Computed values

Compound & Space group & System & Functional & Remark & Result \\
\hline
reaction SiF* → F* + Si* on Si-terminated C49-TiSi2(021) (axes a < c < b) & - & - & harmonic transition-state theory on r2SCAN+rVV10//rev-vdW-DF2 & the same calculation in rev-vdW-DF2 missed its lab check on barriers; the surface itself rearranges & base-10 logarithm of the forward reaction rate constant in s⁻¹ at 200 °C -1.3; base-10 logarithm of the forward reaction rate constant in s⁻¹ at 300 °C 1.2; base-10 logarithm of the forward reaction rate constant in s⁻¹ at 400 °C 2.9; log10 of the backward rate constant in site⁻¹ s⁻¹ at 300 °C and unit coverages 2.7 \\
low-density a-SiO$_{2}$ & - & reaction Si-O + HF → Si-F + H-O of one molecule with one Si-O bond, at one 1.62 Å bond picked as typical, with the attacked Si bonded to 4 O, and the leaving O to 2 Si at an angle of 129° to the bond & rev-vdW-DF2 on r2SCAN+rVV10 geometries & barely checked against measurements; the glass is a bond-switching model; probably about 0.2 eV too low, to judge by coupled cluster on molecules & transition-state energy relative to the gas-phase molecule and pristine glass 0.98 eV; barrier to reaction from the molecule's energetically most favourable state beside the bond 1.39 eV \\
amorphous 4:2:3 indium-gallium-zinc oxide & - & O atom (neighbours In at 2.18 Å (which has 5 O), In at 2.20 Å (6 O), In at 2.28 Å (4 O), In at 2.30 Å (6 O); 5.05 Å from the defect) at an O vacancy (charge +1; the missing O was bonded to 2 In and 2 Zn; nearest metals In at 2.0 Å, Zn at 2.2 Å, Zn at 2.6 Å, In at 3.2 Å and In at 3.5 Å) & LAK on r2SCAN geometries & not checked against measurements; a learned potential made the glass; it may ionize in a larger cell; this form is never the stable one in HSE06 & Fermi contact coupling A$_{iso}$ of ¹⁷O -90.0 MHz; principal ¹⁷O HFCC (smallest in magnitude) -82.0 MHz; ¹⁷O hyperfine principal value (intermediate in magnitude) -82.0 MHz; principal ¹⁷O HFCC (largest in magnitude) -106 MHz \\
formation of Al* and N(CH$_{3}$)$_{2}$* from Al(N(CH$_{3}$)$_{2}$)* over the Al-terminated (110) facet of Al$_{3}$Ti & - & - & rev-vdW-DF2 & - & d(Al–N) at the transition state for the bond being cleaved 3.10 angstrom; imaginary frequency of the transition state (magnitude, rigid slab) 61 1/cm; q$_{Bader}$(ads) at the TS -0.63 e; zero-point vibrational energy correction to the forward reaction barrier -0.05 eV \\
monoclinic HfO$_{2}$(001)/amorphous SiO$_{2}$ stack & - & O atom (bonded to 1 H at 0.97 Å and 2 Hf at 2.19 Å; bonded to the added H; 0.7 Å into the monoclinic HfO2 from the interface) at an O vacancy with added 2 H (charge +4; 1.6 Å into the monoclinic HfO2 from the interface) in a stack & r2SCAN ΔSCF on HSE06 geometries & atoms' shifts narrowly missed their lab check; one small model of the interface; the passivant doesn't stay bonded at the defect & defect-induced shift in the O 1s binding energy of the same atom 3.63 eV \\
bare, unpassivated (110) NiAl & - & surface Al atom (bonded to 6 Ni and 4 Al, and to I of the adsorbate; 0.1 Å below the adsorbate-free surface's top heavy atom; one of 4 alike) beside reacted SiI4 (split into Si (on Al and Ni) and 4 × I (on Al and Ni)), coverage 1.08 per nm² & r2SCAN ΔSCF on r2SCAN+rVV10 geometries & its lab check passed, but had no case like this; other products may be lower & ΔE$_{B}$(Al 2p3/2) relative to the substrate line 0.27 eV; Al 2p3/2 initial-state shift vs. the substrate line 0.49 eV; final-state contribution to the Al 2p3/2 core-level shift relative to the substrate peak -0.22 eV \\
a-InGaZnO$_{4}$ model prepared by cooling at 270 K/ps & - & O atom (neighbours Zn at 1.87 Å (which has 4 O), Zn at 1.94 Å (5 O), Zn at 2.01 Å (5 O), Ga at 2.06 Å (4 O); 3.72 Å from the defect) at interstitial H (charge -1; as H on metal; nearest metals Ga at 1.7 Å, In at 2.3 Å, Ga at 2.5 Å, Ga at 2.6 Å and Zn at 3.1 Å) & r²SCAN & such values missed their lab check; a learned potential made the glass; usually not the lowest form at this charge & oxygen-17 quadrupolar coupling C_Q -1.89 MHz; η (EFG) 0.32 \\
gas-phase ion-pair formation e⁻ + GeH2(NMe2)2 → GeH(NMe2)2⁺ + H⁻ + e⁻ & - & - & r2SCAN-D4//ωB97X-D3(BJ) & not checked against measurements & thermodynamic threshold energy at 0 K 8.48 eV \\
MoOI$_{4}$(ads) → MoI$_{4}$(ads) + O(ads) on the Mo(321) surface & - & - & rev-vdW-DF2 & this method missed its lab check; only an estimate, as no saddle converged; further bonds break past the saddle & reaction barrier measured from the adsorbed reactant 0.13 eV; transition-state level on the energy profile, with the gas-phase reactant as zero -8.35 eV \\
amorphous Ga-Zn oxide (Ga:Zn = 5:1) & - & O atom (neighbours Ga at 1.85 Å (which has 5 O), Ga at 1.87 Å (2 O), Ga at 1.96 Å (6 O); 2.94 Å from the defect) at an O vacancy holding one H (charge 0; as H on metal; the missing O was bonded to 3 Ga; nearest metals Ga at 1.6 Å, Ga at 1.8 Å, Ga at 2.3 Å, Ga at 3.4 Å and Ga at 3.5 Å) & HSE06 on r2SCAN geometries & a learned potential made the glass; this form is never the stable one in HSE06 & s contribution to the local spin moment in the PAW sphere 0.006 electrons; p-electron spin moment of the atom within its PAW sphere 0.043 electrons \\
pristine W(110) & - & reaction [S]* + ZrCl4 → Cl* + [S]ZrCl3* at a full inhibitor layer of butanethiol (bound by BuSH → C4H9* + S* + ½ H2; 2.7 per nm²), 1.48 nm² cell, gas at 10 Pa & transition-state theory on optB88-vdW//r2SCAN+rVV10 & not checked against measurements; no saddle was found; the product can fall back, so it assumes a further step that takes 1 s; the products lie above the transition state; with estimated vibrations & log10 of the net turnover frequency in s⁻¹ at 150 °C, neglecting competing reactions -5.2; log10 of the net turnover frequency in s⁻¹ at 250 °C, neglecting competing reactions -6.7; log10 of the net turnover frequency in s⁻¹ at 350 °C, neglecting competing reactions -7.8 \\
dissociative electron attachment to gas-phase ZnCl$_{2}$(AsH$_{3}$) giving ZnCl(AsH$_{3}$)⁻ (a weakly bound complex of fragments) + Cl & - & - & PBE0-D3(BJ)//ωB97X-D3(BJ) & not checked against measurements & thermodynamic threshold energy at 0 K 2.40 eV \\
Si at the Σ11 STGB (boundary plane (113), tilt axis [1$\bar{1}$0]) in fcc Cu & - & substituting for Cu, 3.14 solute atoms per nm² & r2SCAN + Landauer transport & this method missed its lab check on pure metals' clean boundaries; may not be converged & change in specific resistance relative to the clean grain boundary 0.137 fΩ m²; ASR (area-specific resistance) 0.202 fΩ m²; mean electron reflection probability 18.7 %; Landauer G/A 0.9225 ×10¹⁵ S/m² \\
first transition state in the aqueous cleavage of the Si-F bond of Si(OSiH3)3-F (a cluster model of fluorinated SiO2) by acid hydrolysis with H3O⁺ & - & 3 further explicit waters, etchant at 1 mol/L, associative path; at this point: Si-O forms & B3LYP-D4/C-PCM & - & distance between the central Si and the leaving F 1.655 angstrom; modulus of the imaginary frequency ω$_{i}$ 111 1/cm; length of the partially formed Si-O bond 2.341 angstrom; bond angle between the attacking and departing groups 179 deg \\
the gas-phase reaction TiCp(NMe2)3 + NH3 → Ti(NH2)(NMe2)3 + CpH & - & - & PBE0-D3(BJ) & - & magnitude of the imaginary frequency at the transition state 1196 1/cm; r‡(N···H), breaking 1.308 angstrom; r‡(Ti···C), breaking 4.187 angstrom; transition-state C-H bond length (bond being formed) 1.424 angstrom; transition-state Ti-N bond length (bond being formed) 2.055 angstrom \\
amorphous In-Ga-Zn oxide (In:Ga:Zn = 1:3:2) & - & O atom (bonded to 1 In and 2 Ga; 3.95 Å from the defect) at an O vacancy holding two H (charge 0; as two H on metals; the missing O was bonded to 2 In and 1 Ga; nearest metals In at 1.8 Å, Ga at 1.8 Å, In at 2.3 Å, Ga at 3.1 Å and Ga at 3.2 Å) & LAK on r2SCAN geometries & such values missed their lab check; a learned potential made the glass & oxygen-17 quadrupolar coupling C_Q 4.94 MHz \\
an isolated pair of neutral Mg and Pd atoms & - & lowest electronic state found, relative to the separate atoms & scalar-relativistic ωB97M-V & not checked against measurements & interaction potential at an internuclear distance of 1.8 Å 1.188 eV; interaction potential at an internuclear distance of 2 Å -0.463 eV; interaction potential at an internuclear distance of 2.2 Å -1.055 eV \\
bare Ir(111) & - & surface Ir atom (bonded to H and 9 Ir; level with the adsorbate-free surface's top heavy atom; one of 3 alike) beside reacted B2H6 (split into B2H3 (on Ir) and 3 × H (on Ir)), coverage 0.98 per nm² & RPBE ΔSCF on r2SCAN+rVV10 geometries & its lab check passed, but had no case like this; other products may be lower & BE(Ir 4f7/2) relative to the Fermi edge with single-line experimental calibration 60.33 eV; ΔE$_{B}$(Ir 4f7/2) relative to the substrate line -0.48 eV \\
gas-phase dissociation AlMe2(NHMe) → AlMe2 + NHMe & - & - & CCSD(T)//ωB97X-D3(BJ) & not checked against measurements & 0 K bond dissociation energy 4.41 eV \\
m-HfO$_{2}$ & - & Mg$_\text{Hf}$-C$_\text{O}$ complex, charge +2, at a 3-fold site of O, C1 symmetry, local vibrational mode: the 3rd highest of 3 & RPBE at r2SCAN's lattice & its lab check passed, but had no case like this; may lie within the host's longitudinal optical band & harmonic wavenumber 808 1/cm \\
Si & - & Ta$_\text{i}$ center, charge 0, spin 1/2, about C3v symmetry & PBEsol on HSE06 geometries & sensitive to the k-mesh & total spin-up minus spin-down population of the Si atoms 0.81 electrons; total spin-up minus spin-down population of the Ta atoms 0.19 electrons \\
the product complex of the gas-phase ligand exchange Cu(acac)2 + SiH2Cl2 → Cu(acac)Cl + SiH2ClOC(CH3)(CHC(CH3)(O)) & - & doublet; acac: acetylacetonate & ωB97X-D3(BJ) & - & Cu-O internuclear distance for the bond broken in going from reactants to products 3.21 angstrom; Cu-O Mayer bond order (bond broken by the reaction) 0.00; Si-Cl internuclear distance for the bond broken in going from reactants to products 3.44 angstrom; Si-Cl Mayer bond order (bond broken by the reaction) 0.06; separation of the copper and chlorine atoms between which the reaction forms a bond 2.20 angstrom; bond order (Mayer) of the Cu–Cl bond formed on going from reactants to products 0.81 \\
Al$_{3}$Sc & Pm$\bar{3}$m & S$_\text{Al}$ center & r²SCAN & not checked against measurements & E$_{f}$ − E$_{f}$,min for S sites, Al-rich limit bounded by zero native defect formation energy 0.48 eV; E$_{f}$ − E$_{f}$,min for S sites, Sc-rich limit bounded by zero native defect formation energy 0.00 eV; E$_{f}$ − E$_{f}$,min for S sites at mid-range chemical potentials 0.00 eV \\
amorphous Al2O3 with 7.2 OH per nm² & - & reaction [C2H5O]* + MoO2Cl2 → Cl* + [C2H5O]MoO2Cl at a full inhibitor layer of ethanol (bound by EtOH + OH* → C2H5O* + H2O; 5.4 per nm²), 1.11 nm² cell & HSE06-D3(BJ)//r2SCAN+rVV10 & not checked against measurements; one patch of a glass that a learned potential made; the slab has a lower form & ΔE, separated reactants → adsorbed products -0.90 eV \\
Cl_N substitutional defect in freestanding single-layer β-ZrNCl & - & - & r2SCAN+rVV10 & depends on the cell's size; a carrier spreads over the cell; such values missed their lab check & (+/2+) CTL above the VBM 1.28 eV; (+/2+) CTL below the CBM 0.91 eV; vacuum-referenced (+2/+1) charge transition level -5.67 eV \\
gaseous SnMe3(OiPr)⁻ & - & doublet, anion of: isopropoxotrimethyltin & ωB97X-D3(BJ) & the ion is at best metastable & shortest Sn–C bond length (central atom to ligand) 2.173 angstrom; maximum Sn–C distance (central atom to ligand) 2.279 angstrom; distance between the tin and oxygen atoms 2.176 angstrom; min ∠C-Sn-C 96 deg; θ$_{max}$(C–Sn–C) 104 deg; smallest angle subtended at tin by its carbon and oxygen neighbours 89 deg \\
Co(CO)$_{3}$(NO)* + O* → Co(CO)$_{2}$(NO)* + CO$_{2}$* on Co(0001) & - & - & harmonic transition-state theory on rev-vdW-DF2 & this method missed its lab check on barriers; a ligand is bound by another atom than usual; only an estimate, as no saddle converged & base-10 logarithm of the per-site forward rate constant in s⁻¹ at 200 °C and unit coverages -3.3; base-10 logarithm of the per-site forward rate constant in s⁻¹ at 300 °C and unit coverages -0.2; base-10 logarithm of the per-site forward rate constant in s⁻¹ at 400 °C and unit coverages 1.9 \\
gas-phase dissociative ionization e⁻ + TaCl3(NEtMe) → TaCl3 + NEtMe⁺ (rearranged) + 2 e⁻ & - & - & B2GP-PLYP-D3(BJ)//ωB97X-D3(BJ) & not checked against measurements; a ground state's spin is unsure & thermodynamic threshold energy at 0 K 9.17 eV \\
freestanding (110)-oriented ZrO$_{2}$ thin film 8 cation layers thick, cut from the ferroelectric orthorhombic Pca2_1 phase & - & polar axis c, with 3 NH3 taken up on each face per 37 Å² cell & one-shot HSE06 on r2SCAN+rVV10 orbitals and geometries & not checked against measurements; some molecules are loosely bound and turn easily; sensitive to the arrangement of H; the k-mesh can miss a band edge & ionisation potential averaged over the two faces 5.94 eV; mean of the top- and bottom-surface EAs 0.71 eV; calculated band gap E$_{g}$ (counting any surface states) 5.23 eV \\
AlH(CH3)2 adsorbed on Al-terminated RuAl(100) & - & - & detailed balance with unit sticking on optB88-vdW//rev-vdW-DF2 & the same calculation in rev-vdW-DF2 missed its lab check on binding energies & log10 of the rate constant for desorption in s⁻¹ at 200 °C -1.6; log10 of the rate constant for desorption in s⁻¹ at 300 °C 1.9; log10 of the rate constant for desorption in s⁻¹ at 400 °C 4.3 \\
gas-phase dissociative ionization e⁻ + Cu(OtBu) → Cu⁺ + OtBu + 2 e⁻ & - & - & PBE0-D3(BJ)//ωB97X-D3(BJ) & not checked against measurements & thermodynamic threshold energy at 0 K 10.41 eV \\
Kr–Rh pair (neutral atoms, isolated) & - & lowest electronic state found, classical scattering by the repulsive part of the potential, Kr striking Rh at rest, by laboratory energy & scalar-relativistic r2SCAN & not checked against measurements & nuclear stopping cross section at 181 eV 415 eV Å²; nuclear stopping cross section at 544 eV 806 eV Å²; nuclear stopping cross section at 1814 eV 1500 eV Å²; nuclear stopping cross section at 5443 eV 2340 eV Å² \\